Computed values

Mn3Co3Ga2 (R3m) by r2SCAN, Reuss's bound at 300 K => B$_R$ (300 K, r2SCAN) 135.6 GPa
Ca2NdRuO6 (Pc) by r2SCAN+rVV10, Reuss's bound at 300 K => B$_R$ (300 K, r2SCAN) 142.1 GPa
TiO (titanium(II) oxide) (P-62m) by r2SCAN, Reuss's bound at 300 K => B$_R$ (300 K, r2SCAN) 223.7 GPa
Ti$_5$Te$_4$ (I4/m) by r2SCAN, Reuss's bound at 300 K => B$_R$ (300 K, r2SCAN) 62.3 GPa